Calculated properties

Within r2SCAN, the complex formed by gallium-site tin and arsenic-site silicon in gallium arsenide (charge 0, atom: As with 3 Ga at 2.45 to 2.47 Å and 1 Sn at 2.61 Å, 2.6 Å from the defect) is found to have a net Bader charge on As in the ground state of -0.68 e and a change in As Bader charge relative to the perfect crystal of -0.01 e.